## amorphous InGaZnO4 of low density (4.75 g/cm³), O atom (bonded to 3 Ga at 1.87 to 1.90 Å), defect-free, quenched sample 6
r²SCAN results
remark: such values missed their lab check; a learned potential made the glass
¹⁷O quadrupole coupling constant (C_Q): 5.79 MHz
asymmetry parameter η of the electric field gradient tensor: 0.05

## amorphous oxide with a metal composition of In:Ga:Zn = 2:1:3, O atom (bonded to 2 Ga and 2 Zn; 3.50 Å from the defect) at an O vacancy (charge +2; the missing O was bonded to 1 In, 1 Ga and 2 Zn; nearest metals Zn at 1.8 Å, In at 2.1 Å, Zn at 2.5 Å, Ga at 2.7 Å and Zn at 3.1 Å)
HSE06 on r²SCAN geometries results
remark: such values missed their lab check; a learned potential made the glass; includes a lasting rearrangement of the glass
¹⁷O quadrupole coupling constant (C_Q): 3.10 MHz

## amorphous oxide with a metal composition of In:Ga:Zn = 2:1:1, O atom (bonded to 1 In, 1 Ga and 1 Zn; 3.21 Å from the defect) at interstitial H (charge +1; as a hydroxyl; nearest metals Zn at 2.4 Å, Ga at 2.5 Å, In at 2.7 Å, Zn at 2.8 Å and Ga at 3.1 Å)
HSE06 on r²SCAN geometries results
remark: such values missed their lab check; a learned potential made the glass
¹⁷O quadrupole coupling constant (C_Q): 5.64 MHz

## amorphous oxide with a metal composition of In:Ga:Zn = 10:1:1, O atom (bonded to 3 In and 1 Zn at 2.11 to 2.24 Å), pristine, quenched model 1
LAK on r²SCAN geometries results
remark: such values missed their lab check; a learned potential made the glass
¹⁷O quadrupole coupling constant (C_Q): 3.21 MHz